DFT results

## Cu2Mg2Ca3Sb4 (P-3m1)
r2SCAN+rVV10 results
Pugh's ratio B/G: 1.47
speed of longitudinal sound waves: 4.62 km s⁻¹
transverse elastic wave velocity vt: 2.76 km s⁻¹
average sound velocity: 3.05 km s⁻¹
θD: 310 K
minimum lattice thermal conductivity κ_min: 0.66 W/m·K

## Ti2MnCoRh2Ga2 (P-4m2)
DFT-r2SCAN results
remark: metallic, and in good metals electrons carry most of the heat
Pugh's ratio B/G: 2.39
speed of longitudinal sound waves: 5.51 km s⁻¹
transverse elastic wave velocity vt: 2.85 km s⁻¹
average sound velocity: 3.20 km s⁻¹
θD: 397 K
minimum lattice thermal conductivity κ_min: 1.1 W/m·K

## MgZr2Pd3 (P4/mmm)
DFT-r2SCAN results
remark: metallic, and in good metals electrons carry most of the heat
Pugh's ratio B/G: 4.55
speed of longitudinal sound waves: 4.30 km s⁻¹
transverse elastic wave velocity vt: 1.77 km s⁻¹
average sound velocity: 2.00 km s⁻¹
θD: 229 K
minimum lattice thermal conductivity κ_min: 0.64 W/m·K

## Cs3HS2O8 (C2/m)
DFT-r2SCAN results
Pugh's ratio B/G: 2.19
speed of longitudinal sound waves: 3.10 km s⁻¹
transverse elastic wave velocity vt: 1.65 km s⁻¹
average sound velocity: 1.84 km s⁻¹
θD: 209 K
minimum lattice thermal conductivity κ_min: 0.52 W/m·K